First-principles data

Q: What does r2SCAN give for an O atom (bonded to 2 In and 2 Zn; 3.98 Å from the defect) at interstitial H (charge -1; as a hydroxyl; nearest metals Zn at 2.4 Å, Zn at 2.5 Å, Ga at 2.5 Å, Ga at 2.5 Å and In at 2.8 Å) in amorphous InGaZnO4 (a-InGaZnO4) (remark: not checked against measurements; a learned potential made the glass; metals trap two of the electrons, and in HSE06 such forms are almost never as stable as charge +1; without the cell's charged background, about 0.2 eV higher per unit of positive charge; with the core hole its sign may differ)?
A: The O 1s binding energy shift in the initial-state approximation, relative to the O mean in the pristine film is -0.19 eV and the defect-induced initial-state shift in the O 1s binding energy of the same atom is 0.10 eV.

Q: What does r2SCAN give for interstitial H (charge -1; with two electrons trapped on metals) in amorphous indium gallium zinc oxide with an atomic ratio of In:Ga:Zn = 1:1:4 (remark: not checked against measurements; a learned potential made the glass; without the cell's charged background, about 0.2 eV higher per unit of positive charge; with the core hole its sign may differ; most sites may ionize in a larger cell; some sites aren't minima in HSE06; some sites include a lasting rearrangement of the glass; most sites are probably less stable than at charge +1)?
A: The initial-state O 1s BE shift (avg. over non-OH O within 4 Å of the defect vs. same atoms without it, avg. of 16 sites) is -0.06 eV, the O 1s core-level shift ΔE_B in the initial-state approximation, averaged over O within 4 Å of the defect excluding hydroxyl groups and referenced to those atoms without the defect (lowest value among 16 sites) is -0.21 eV and the initial-state O 1s ⟨E_B(with defect) − E_B(without defect)⟩ over the same non-OH O atoms within 4 Å of the defect (maximum of 16 sites) is 0.12 eV.

Q: What does r2SCAN give for an O atom (neighbours Ga at 1.85 Å (which has 4 O), Ga at 1.86 Å (5 O), In at 2.23 Å (6 O)) in amorphous indium gallium zinc oxide with an atomic ratio of In:Ga:Zn = 1:2:1 (defect-free, melt-quenched sample 1) (remark: not checked against measurements; a learned potential made the glass)?
A: The O 1s binding energy shift in the initial-state approximation, relative to the O mean in the pristine film is -0.21 eV.